Calculated properties

At the HSE level, the (100) face of BiIn2Ti5 (I4/mmm, No. 139) (10.4 Å thick film) (remark: doubtful: it includes the strain energy of another functional's geometry) shows a surface formation energy of 1.43 J m⁻².
According to GGA-PBEsol, the (110) face of RhTa4 (I4/m, No. 87) (10.1 Å thick film) has a surface formation energy of 3.60 J m⁻².
At the PET-OMat-S (machine-learned potential) level, the (100) surface of WRuNi2 (I-4m2) (5.5 Å film) shows a surface formation energy of 2.81 J m⁻².
According to WC, the (101) surface of Zr4PtSi (P4/mcc) (6.2 Å film) (remark: doubtful: it includes the strain energy of another functional's geometry) has a surface formation energy of 2.08 J m⁻².
At the GGA-PBEsol level, the (101) face of Co5Hf4Y (P4/mmm, No. 123) (9.2 Å thick film) shows a surface formation energy of 2.34 J m⁻².
At the vdW-DF-C09 level, the (11-20) surface of VCo2NiSi5 (P3m1) (5.6 Å film) (remark: doubtful: it includes the strain energy of another functional's geometry) shows a surface formation energy of 2.41 J m⁻².
At the PET-OMat-S (machine-learned potential) level, the (100) face of AlIn4P4As (I-4m2, No. 119) (6.2 Å thick film) shows a surface formation energy of 0.63 J m⁻².
According to DFT-LDA, the (100) face of Cs2TeCl4Br2 (I4/mmm, No. 139) (7.5 Å thick film) (remark: doubtful: it includes the strain energy of another functional's geometry) has a surface formation energy of 0.15 J m⁻².
At the PET-OMAD-S (machine-learned potential) level, the (001) surface of Zr2Nb2C3 (C2/m) (10.7 Å film) shows a surface formation energy of 2.10 J m⁻².
According to r2SCAN+D4, the (001) surface of Sr3SiO (Pnma) (10.6 Å film) has a surface formation energy of 0.69 J m⁻².
At the HSE level, the (11-20) face of Zr3N4 (R-3m, No. 166) (6.8 Å thick film) shows a surface formation energy of 2.03 J m⁻².
At the HSE level, the (010) face of W3Nb4 (Cm, No. 8) (6.4 Å thick film) (remark: doubtful: it includes the strain energy of another functional's geometry) shows a surface formation energy of 3.41 J m⁻².
At the HISS+SOC level, the (100) surface of ScTaO4 (Pmn21) (3.9 Å film) (remark: doubtful: it includes the strain energy of another functional's geometry) shows a surface formation energy of 0.54 J m⁻².
According to r2SCAN+SOC, the (10-10) face of beta-ThNa2F6 (15.6 Å thick film) (remark: doubtful: it includes the strain energy of another functional's geometry) has a surface formation energy of 0.32 J m⁻².
At the GGA-PBEsol level, the (010) face of PtLu2 (Pnma, No. 62) (4.6 Å thick film) shows a surface formation energy of 0.97 J m⁻².
According to GGA-PBEsol, the (10-10) surface of Zn6S5Se (P31m) (11.4 Å film) has a surface formation energy of 0.47 J m⁻².
At the GGA-PBEsol level, the (11-20) face of Al4GaAsSb4 (R3m, No. 160) (4.3 Å thick film) shows a surface formation energy of 0.51 J m⁻².
At the r2SCAN+rVV10 level, the (100) face of CrTiHf2N4 (I-4m2, No. 119) (8.8 Å thick film) (remark: doubtful: it includes the strain energy of another functional's geometry) shows a surface formation energy of 1.61 J m⁻².
According to PET-OMAD-S (machine-learned potential), the (001) face of Sn2AuLi2 (I41/amd, No. 141) (14.7 Å thick film) has a surface formation energy of 0.90 J m⁻².
At the PET-OMat-S (machine-learned potential) level, the (100) surface of CoNi3 (Imm2) (7.3 Å film) shows a surface formation energy of 2.46 J m⁻².
At the BEEF-vdW level, the (11-20) face of NiCoFeMn (P3m1, No. 156) (7.3 Å thick film) (remark: doubtful: it includes the strain energy of another functional's geometry) shows a surface formation energy of 2.23 J m⁻².
At the OFR2 level, the (100) face of Al3Ga2O8 (C2/m, No. 12) (13.5 Å thick film) (remark: doubtful: it includes the strain energy of another functional's geometry) shows a surface formation energy of 1.14 J m⁻².
At the HSE03 level, the (010) face of Mo5Nb (C2/m, No. 12) (8.9 Å thick film) (remark: doubtful: it includes the strain energy of another functional's geometry) shows a surface formation energy of 3.07 J m⁻².
According to MS0, the (100) face of ZrYAs (P4/nmm, No. 129) (10.2 Å thick film) (remark: doubtful: it includes the strain energy of another functional's geometry) has a surface formation energy of 1.41 J m⁻².
According to r²SCAN, the (11-20) face of RhCaSb2 (R3m, No. 160) (6.4 Å thick film) has a surface formation energy of 0.78 J m⁻².
At the r2SCAN+rVV10 level, the (010) surface of K2BC3N3 (Fdd2) (6.6 Å film) shows a surface formation energy of 0.29 J m⁻².
At the r2SCAN+SOC level, the (10-10) face of Sn6CuAu3Pd2 (P-3m1, No. 164) (3.6 Å thick film) (remark: doubtful: it includes the strain energy of another functional's geometry) shows a surface formation energy of 0.71 J m⁻².
According to GGA-PBEsol, the (110) face of IrRuMnNb (F-43m, No. 216) (4.4 Å thick film) has a surface formation energy of 2.41 J m⁻².
At the HISS level, the (11-20) surface of InGaAl3Sb5 (R3m) (6.6 Å film) (remark: doubtful: it includes the strain energy of another functional's geometry) shows a surface formation energy of 0.65 J m⁻².
At the PET-MAD-S 1.6 (machine-learned potential) level, the (11-20) face of WVNb2C3 (R3m, No. 160) (7.7 Å thick film) shows a surface formation energy of 3.02 J m⁻².
According to SevenNet-0 (machine-learned potential), the (001) face of Al2IrLa (Cmcm, No. 63) (7.3 Å thick film) has a surface formation energy of 0.97 J m⁻².
According to PET-OMat-S (machine-learned potential), the (110) face of Sn4Pt3 (C2/m, No. 12) (8.0 Å thick film) has a surface formation energy of 0.88 J m⁻².